Calculated properties

HSE06 gives a neutral In vacancy in CaCu4In (F-43m) (24-atom cell) a DOS within ~0.4 eV of E_F of 0.310 states/eV per atom.
TASK gives a (010)-oriented surface of Al1 B1 In1 P3 (Imm2) (7.4 Å film) an ionization potential (IP) of 4.75 eV.
PBEsol+DMFT gives ordered Ta0.5Nb0.5N (P3m1) a largest lasting magnetic moment of any d shell in the paramagnetic regime of 0.054 μ_B and an instantaneous d-shell moment (maximum over sites) of 1.573 μ_B.
HSE06 gives Cr1 Ga1 Se3 (Cmc21) a total magnetic moment per atom of 0.60 μ_B/atom.
HSE06 gives a (11-20)-oriented surface of As2 Hf1 Mg1 (R3m) (5.7 Å film) an ionization potential (IP) of 4.72 eV.
MACE-MPA-0 (machine-learned potential) gives a Si atom occupying a Ge lattice site (next to 5 Ge, 2 Mo and 3 W) in ordered W0.2Mo0.8Ge2 (Fmmm) (1 in 30) a substitution energy E_sub of -0.42 eV.
LDA gives a neutral vacancy on the Hg sublattice (site 1 of 2) in Cd1 Hg2 S6 Zn3 (P3m1) (48-atom cell) a computed largest gap near E_F of 0.630 eV and a computed E_LUMO − E_HOMO of 0.000 eV.
r2SCAN gives Ba1 Cu1 Sn1 (P63/mmc) an a of 4.506 Å and a unit-cell parameter c of 10.31 Å.
r2SCAN+rVV10 predicts that a neutral Co vacancy in Zr4CoGa (P4/mcc) (24-atom cell, from the pure elements) has a formation energy of 1.86 eV.
PBEsol+D3 predicts that a (100)-oriented surface of Cs2 I4 Mg1 (I4/mmm) (8.7 Å film) (remark: doubtful: it includes the strain energy of another functional's geometry) has a surface formation energy of 0.26 J/m^2.
r2SCAN+SOC gives a (110)-oriented surface of Al1 La1 Zn1 (C2/m) (7.9 Å film) (remark: doubtful: it includes the strain energy of another functional's geometry) a surface formation energy of 1.37 J/m^2.
r2SCAN+D3(BJ) predicts that a Se atom occupying a S lattice site (site 3 of 6) in Bi3 In1 S6 (Cm) (1 in 18) has a substitution energy E_sub of 0.09 eV.